Calculated properties

* BaCdOS, (11-20)-cut slab, about 8 Å thick (on the ordered crystal's own axes), with Ca for the outermost Ba: HSE06 calculated lowest direct band-gap energy E_dir 3.302 eV
* NaPdO6I in P312: PBEsol calculated lowest direct band-gap energy E_dir 1.789 eV